Compound; Space group; Case; Method; Bond length d of the most stretched Al–Al pair at a tensile strain of 12.5% [angstrom]; Bond length d of the most stretched Al–Al pair at a tensile strain of 15% [angstrom]
cubic Al (aluminum); Fm3̄m, No. 225; pulled along [111] under a steady isostatic pressure of 4 GPa, otherwise free to deform, stress and strain zeroed after pressurization; r2SCAN; 3.001; 3.047